Within optB88-vdW//r²SCAN+rVV10, the reaction PH3 → PH2* + H* (opening one of the surface's Si-Si bonds) on Si(100)-(2×1), with one H on each dimer atom (1.18 nm² cell) (remark: not checked against measurements) is found to have a reaction energy (from the separated reactants to the adsorbed products) of -0.40 eV.
the reaction Si2H6* → 2 SiH3* on Si-terminated CoSi2(111) precovered with 1.8 PF3 per nm² (1.12 nm² cell) was studied in RPBE//rev-vdW-DF2 (remark: not checked against measurements), where its reaction energy (each species adsorbed separately) equals -1.07 eV.